{"compound": "dissociation of IrF₃(NH₂)⁺ into IrF₃⁺ and NH₂ in the gas phase", "method": "ωB97M-V//ωB97X-D3(BJ)", "remark": "not checked against measurements; includes a large, rough spin-orbit shift; a ground state's spin is unsure; spin-contaminated", "reaction energy for dissociation at 0 K [eV]": 3.54}